{"formula": "isolated slab of 16 cation layers cleaved from bulk rutile TiO2 (P42/mnm) along the (001) plane", "case": "clean surface", "xc": "r2SCAN+rVV10", "remark": "not checked against measurements", "tensile (+) or compressive (−) surface stress along the cell's 4.58 Å axis [N/m]": 1.03, "surface stress σs perpendicular to the 4.58 Å cell vector (negative if compressive) [N/m]": 1.03, "absolute shear surface stress along the 4.58 Å lattice vector [N/m]": 0.01}